* diamond cubic Si (Fd-3m), substitutional Pt impurity complexed with an O interstitial defect, charge -1, spin 1/2, about Cs symmetry, nucleus: Si with 4 Si at 2.35 to 2.37 Å, 3.81 Å from the atom with the most spin, mean of 2 alike: hybrid DFT (HSE06) (remark: sensitive to the k-mesh; rough, as it's sensitive to the k-mesh; the isotropic part lacks core polarization) isotropic ²⁹Si hyperfine parameter A_iso -31.0 MHz, anisotropic HF interaction constant b for ²⁹Si (defined by A∥ = a + 2b) -3.51 MHz